Calculated properties

ordered PbS0.5Se0.5(100) surface (P4/nmm), 8.6 Å thin film by LDA -> ionization energy 4.79 eV
zinc-blende BP(110) surface, 11.2 Å thin film by PBEsol -> ionization energy 5.53 eV
ferroelectric LiTaO3 (R3c), (11-20) surface, 5.2 Å film by PBE -> ionization energy 6.31 eV
ordered Sn0.5Ge0.5O2(100) surface (P-421m), 9.2 Å thin film by PBEsol -> ionization energy 7.98 eV
ordered In0.2Al0.8P0.6As0.4(11-20) surface (R3m), 8.0 Å thin film by PBE+D3(BJ) -> ionization energy 5.33 eV
BiSbSnTe4 (R3m), atomically thin sheet, 1L by HSE06 (remark: doubtful) -> ionization energy 5.13 eV
TiO2, (100) film, about 9 Å thick by HSE06 -> ionization energy 8.72 eV
Sb2Te3 (R-3m), atomically thin sheet, 1L by HSE06 -> ionization energy 5.09 eV
ordered Zr0.5Ti0.5SnS4 (P2), atomically thin sheet, 2 ML by PBE+D3(BJ) -> ionization energy 6.58 eV
zinc-blende MgSe (F-43m), (110) surface, 8.4 Å film by PBE+D3(BJ)+SOC -> ionization energy 6.22 eV
AlGaNP(11-20) surface (P3m1), 3.5 Å thin film by PBEsol+D3 -> ionization energy 5.68 eV
orthorhombic BF4Na(001) surface, 6.9 Å thin film by PBEsol -> ionization energy 9.23 eV
ordered Hf0.75Zr0.25Se2 (P2/m), atomically thin sheet, 2 ML by r²SCAN+rVV10 -> ionization energy 5.81 eV
Mg5Se2Te3 (C2/m), (100) surface, 4.6 Å film by r²SCAN -> ionization energy 5.58 eV
BiSb3Se6, atomically thin sheet by LDA -> ionization energy 5.54 eV
InN, thin film exposing the (10-10) face, roughly 12 Å in thickness, outermost In sites occupied by Ga by PBE0@PBE -> ionization energy 6.46 eV